First-principles data

formula  symmetry  functional  result
selenium monosulfide  C2  r²SCAN+rVV10  elastic tensor component C<sub>46</sub> -0.1 GPa
GeSiO4  I-4  r²SCAN  elastic tensor component C<sub>11</sub> 73.3 GPa; elastic tensor component C<sub>12</sub> -19.1 GPa; elastic tensor component C<sub>13</sub> 22.1 GPa; elastic tensor component C<sub>33</sub> 70.6 GPa; elastic tensor component C<sub>44</sub> 23.1 GPa; elastic tensor component C<sub>66</sub> 24.2 GPa
K2CuSb  Cmcm  r²SCAN+rVV10  elastic tensor component C<sub>11</sub> 43.4 GPa; elastic tensor component C<sub>12</sub> 10.3 GPa; elastic tensor component C<sub>13</sub> 6.7 GPa; elastic tensor component C<sub>22</sub> 38.8 GPa; elastic tensor component C<sub>23</sub> 22.5 GPa; elastic tensor component C<sub>33</sub> 31.7 GPa
Ag4InP10  R3m  r²SCAN  elastic tensor component C<sub>11</sub> 110 GPa; elastic tensor component C<sub>12</sub> 53.8 GPa; elastic tensor component C<sub>13</sub> 35.9 GPa; elastic tensor component C<sub>33</sub> 140 GPa; elastic tensor component C<sub>44</sub> 23.3 GPa; elastic tensor component C<sub>14</sub> 9.7 GPa
NaClO<sub>4</sub>·2H<sub>2</sub>O  P-1  r²SCAN+rVV10  elastic tensor component C<sub>45</sub> 1.2 GPa; elastic tensor component C<sub>46</sub> -3.1 GPa; elastic tensor component C<sub>56</sub> 0.5 GPa
Cu<sub>4</sub>MnSe<sub>4</sub>  I-42m  r²SCAN  elastic tensor component C<sub>11</sub> 91.4 GPa; elastic tensor component C<sub>12</sub> 52.6 GPa; elastic tensor component C<sub>13</sub> 55.9 GPa; elastic tensor component C<sub>33</sub> 99.6 GPa; elastic tensor component C<sub>44</sub> 29.8 GPa; elastic tensor component C<sub>66</sub> 33.5 GPa
Ti<sub>11</sub>Se<sub>4</sub>  C2/m  r²SCAN  elastic tensor component C<sub>44</sub> 92.6 GPa; elastic tensor component C<sub>55</sub> 71.0 GPa; elastic tensor component C<sub>66</sub> 74.7 GPa; elastic tensor component C<sub>15</sub> 0.0 GPa; elastic tensor component C<sub>25</sub> 3.2 GPa; elastic tensor component C<sub>35</sub> -2.9 GPa
Hf<sub>3</sub>RhSi<sub>3</sub>  Cmcm  r²SCAN  elastic tensor component C<sub>11</sub> 288 GPa; elastic tensor component C<sub>12</sub> 105 GPa; elastic tensor component C<sub>13</sub> 140 GPa; elastic tensor component C<sub>22</sub> 351 GPa; elastic tensor component C<sub>23</sub> 77.7 GPa; elastic tensor component C<sub>33</sub> 320 GPa
La<sub>4</sub>GaC  Cmc2<sub>1</sub>  r²SCAN  elastic tensor component C<sub>44</sub> 3.3 GPa; elastic tensor component C<sub>55</sub> 27.7 GPa; elastic tensor component C<sub>66</sub> 28.6 GPa
Ba<sub>2</sub>MgIn  Cmcm  r²SCAN  elastic tensor component C<sub>11</sub> 48.9 GPa; elastic tensor component C<sub>12</sub> 10.7 GPa; elastic tensor component C<sub>13</sub> 8.4 GPa; elastic tensor component C<sub>22</sub> 45.5 GPa; elastic tensor component C<sub>23</sub> 14.5 GPa; elastic tensor component C<sub>33</sub> 40.4 GPa
FeGaAl  Pmmm  r²SCAN  elastic tensor component C<sub>44</sub> 39.3 GPa; elastic tensor component C<sub>55</sub> 61.0 GPa; elastic tensor component C<sub>66</sub> 48.9 GPa
Mg3(BO3)2  Pnnm  r²SCAN  elastic tensor component C<sub>44</sub> 60.6 GPa; elastic tensor component C<sub>55</sub> 93.4 GPa; elastic tensor component C<sub>66</sub> 75.6 GPa